CoI2 adsorbed on Co/Si-terminated CoSi2(110) by optB88-vdW//rev-vdW-DF2 (remark: the same calculation in rev-vdW-DF2 missed its lab check on binding energies) → harmonic free energy of adsorption at 10 Pa (200 °C) -2.46 eV, harmonic free energy of adsorption at 10 Pa (300 °C) -2.18 eV, harmonic free energy of adsorption at 10 Pa (400 °C) -1.91 eV
CH3CH2CH2CH3 adsorbate on Ir(100) by r2SCAN+rVV10//rev-vdW-DF2 (remark: the same calculation in rev-vdW-DF2 missed its lab check on binding energies) → harmonic free energy of adsorption at 10 Pa (200 °C) 0.37 eV, harmonic free energy of adsorption at 10 Pa (300 °C) 0.61 eV, harmonic free energy of adsorption at 10 Pa (400 °C) 0.84 eV
AlH2(Me-amd) adsorbed on Al-terminated NiAl(100), Me-amd: N,N'-dimethylacetamidinate by RPBE//rev-vdW-DF2 (remark: the same calculation in rev-vdW-DF2 missed its lab check on binding energies) → harmonic free energy of adsorption at 10 Pa (200 °C) -0.32 eV, harmonic free energy of adsorption at 10 Pa (300 °C) 0.03 eV, harmonic free energy of adsorption at 10 Pa (400 °C) 0.37 eV
CH3 adsorbate on a Mo/Si-terminated (110) slab of tetragonal MoSi2 by RPBE//rev-vdW-DF2 (remark: the same calculation in rev-vdW-DF2 missed its lab check on binding energies) → harmonic free energy of adsorption at 10 Pa (200 °C) -0.21 eV, harmonic free energy of adsorption at 10 Pa (300 °C) 0.04 eV, harmonic free energy of adsorption at 10 Pa (400 °C) 0.29 eV
H2O adsorbed on the Al-terminated Ni2Al3(10-11) surface by optB88-vdW//rev-vdW-DF2 (remark: the same calculation in rev-vdW-DF2 missed its lab check on binding energies) → harmonic free energy of adsorption at 10 Pa (200 °C) 0.34 eV, harmonic free energy of adsorption at 10 Pa (300 °C) 0.56 eV, harmonic free energy of adsorption at 10 Pa (400 °C) 0.77 eV
Al(dmap)I2 adsorbed on Al/Cu-terminated η2-CuAl(001) (axes b < c < a), dmap: 1-dimethylamino-2-propoxide by r2SCAN+rVV10//rev-vdW-DF2 (remark: the same calculation in rev-vdW-DF2 missed its lab check on binding energies; some starts fell apart, so it may be short-lived) → harmonic free energy of adsorption at 10 Pa (200 °C) -1.06 eV, harmonic free energy of adsorption at 10 Pa (300 °C) -0.75 eV, harmonic free energy of adsorption at 10 Pa (400 °C) -0.45 eV
CH3I adsorbed on the Si-terminated Mo5Si3(110) surface by r2SCAN+rVV10//rev-vdW-DF2 (remark: the same calculation in rev-vdW-DF2 missed its lab check on binding energies) → harmonic free energy of adsorption at 10 Pa (200 °C) 0.15 eV, harmonic free energy of adsorption at 10 Pa (300 °C) 0.37 eV, harmonic free energy of adsorption at 10 Pa (400 °C) 0.60 eV
CH3C(CH2)OH adsorbate on W(110) by optB88-vdW//rev-vdW-DF2 (remark: the same calculation in rev-vdW-DF2 missed its lab check on binding energies) → harmonic free energy of adsorption at 10 Pa (200 °C) -0.60 eV, harmonic free energy of adsorption at 10 Pa (300 °C) -0.31 eV, harmonic free energy of adsorption at 10 Pa (400 °C) -0.02 eV
Al(C2H5)2I adsorbed on Al-terminated θ-CuAl2(001) by optB88-vdW//rev-vdW-DF2 (remark: the same calculation in rev-vdW-DF2 missed its lab check on binding energies) → harmonic free energy of adsorption at 10 Pa (300 °C) -0.03 eV, harmonic free energy of adsorption at 10 Pa (400 °C) 0.23 eV
AlH3 on Al-terminated D0₂₃-ZrAl3(110) by optB88-vdW//rev-vdW-DF2 (remark: the same calculation in rev-vdW-DF2 missed its lab check on binding energies) → harmonic free energy of adsorption at 10 Pa (200 °C) -0.88 eV, harmonic free energy of adsorption at 10 Pa (300 °C) -0.63 eV, harmonic free energy of adsorption at 10 Pa (400 °C) -0.39 eV
adsorbed cyclo[CH2CH2CH2CH2CH2] on TiSi2(131) in the C54 structure with Si/Ti termination (lattice axes ordered a < b < c) by rev-vdW-DF2 (remark: this method missed its lab check on binding energies) → harmonic free energy of adsorption at 10 Pa (200 °C) 0.46 eV, harmonic free energy of adsorption at 10 Pa (300 °C) 0.72 eV, harmonic free energy of adsorption at 10 Pa (400 °C) 0.97 eV
Ru(chd)(CO)3 adsorbed on Ru(10-15), chd: 1,3-cyclohexadiene by optB88-vdW//rev-vdW-DF2 (remark: the same calculation in rev-vdW-DF2 missed its lab check on binding energies; some starts fell apart, so it may be short-lived) → harmonic free energy of adsorption at 10 Pa (200 °C) -2.82 eV, harmonic free energy of adsorption at 10 Pa (300 °C) -2.50 eV, harmonic free energy of adsorption at 10 Pa (400 °C) -2.18 eV